Simulation summary

- BaC2O4·H2O (space group C2/m): DFT-HSE06 theoretical band-gap energy 4.92 eV
- Ca2BeN2 (space group I4/mmm): DD-RSH-CAM theoretical band-gap energy 2.49 eV
- Zr7O11N2 (space group P1): DFT-HSE06 theoretical band-gap energy 4.60 eV
- Ca3AlN3 (space group P2_1/c): DFT-HSE06 theoretical band-gap energy 3.64 eV
- Pt2InS3 (space group P-3m1): r2SCAN+rVV10 theoretical band-gap energy 0.00 eV
- Ge3Se2S (space group Pnma): HSE06+D3 theoretical band-gap energy 1.53 eV
- ordered AlSb0.5P0.5 (space group I-42d): HSEsol theoretical band-gap energy 1.71 eV
- MgAlON (space group R3m), start: r²SCAN: GW (G0W0 from r2SCAN) theoretical band-gap energy 5.48 eV
- PbZr4S8 (space group R-3m): DFT-HSE06 theoretical band-gap energy 0.00 eV
- ZrPtCu4 (space group F-43m): r2SCAN+rVV10 theoretical band-gap energy 0.00 eV
- NiGeO3 (space group R-3): DFT-HSE06 theoretical band-gap energy 4.85 eV
- Ag6TcF12 (space group R-3): DFT-HSE06 theoretical band-gap energy 0.00 eV